Simulation summary

At the r²SCAN+rVV10 level, MgF₂(101) with a SrGa₄O₇(100) overlayer shows a separation work of 1.48 J/m², a shortest interatomic distance across the interface of 1.89 Å and an interface dipole Δ of 0.61 eV.

According to r²SCAN+rVV10, Pm-3m YZn(100) on R32 Ni3S2(10-11) has a separation work of 3.12 J/m², a shortest interatomic distance across the interface of 2.46 Å and a work function difference (YZn minus Ni₃S₂) of -1.57 eV.

According to r²SCAN+rVV10, Rh(001) deposited on LaInO₃(100) (remark: this method failed a lab check: a work of adhesion's change between two substrates) has an ideal work of separation (W_sep) of 2.09 J/m², an adhesion energy Wad (capped at twice the metal's surface energy) of 2.09 J/m² and a contact angle (CA) of 109 °.

At the r²SCAN+rVV10 level, a stack of two ZrNBr monolayers shows an interfacial work of separation of 0.259 J/m², an interfacial shear stiffness of 10.0 GPa/nm and an interlayer distance between facing atomic planes of 3.237 Å.

According to r²SCAN+rVV10, Cmce Ga(001) on C2/c Bi2Se3O10(110) (remark: this method failed a lab check: work of separation) has a separation work of 0.45 J/m².

According to r²SCAN+rVV10, P4/mmm MnGa(101) on P42/mnm MnO2(100) (remark: this method failed a lab check: work of separation) has a separation work of 2.53 J/m².

According to r²SCAN+rVV10, Gd₂Ti₂O₇(110) with a Ni₃Se₂(011̄2) overlayer (remark: this method failed a lab check: work of separation) has a separation work of 0.37 J/m².

At the r²SCAN+rVV10 level, Bi(0001) on CaO(110) (rock salt structure) (remark: this method failed a lab check: a work of adhesion's change between two substrates) shows an ideal work of separation (W_sep) of 0.65 J/m² and an adhesion energy Wad (capped at twice the metal's surface energy) of 0.62 J/m².

At the r²SCAN+rVV10 level, Pa-3 PtAs2(110) on I-42d CuInSe2(110) shows a separation work of 1.23 J/m², a shortest interatomic distance across the interface of 2.36 Å and an interface dipole Δ of -0.04 eV.

At the r²SCAN+rVV10 level, tetragonal ZrO₂(100) with an In₄Sn₃O₁₂(001) overlayer shows a separation work of 1.81 J/m², a shortest interatomic distance across the interface of 2.03 Å and an interface dipole Δ of 0.53 eV.

According to r²SCAN+rVV10, ThOSe(001) with a SmRh(100) overlayer (remark: this method failed a lab check: work of separation) has a separation work of 1.72 J/m².

At the r²SCAN+rVV10 level, CaF₂(111) with a NaTmS₂(0001) overlayer shows a separation work of 0.46 J/m², a shortest interatomic distance across the interface of 2.38 Å and an interface dipole Δ of -0.98 eV.